DFT results

r²SCAN+rVV10 predicts that the reaction MoH2(C5H5)* + H2 → MoH3* + CpH on methylated amorphous SiO2 (a model of SiOCH), with 2.8 Si-CH3 and 1.4 OH per nm², carrying the product of O-H* + MoCp2H2 → O-MoH2(C5H5)* + CpH (lateral cell area: 1.45 nm²) (remark: an unconfirmed saddle; one patch of a glass that a learned potential made; the slab may have a lower form) has a QTAIM charge of the reacting Mo atom at the transition state of 1.65 e.

r²SCAN+rVV10 gives an inhibitor layer of butanethiol (bound by BuSH → C4H9S* + ½ H2) on clean (111) facet of Ir (lateral cell area: 1.59 nm²) (remark: this method missed its lab check on layers' densities and losses) a coverage at saturation, defined by site exhaustion or by further molecules gaining over 1.9 eV less than the first of 5.7 molecules per nm².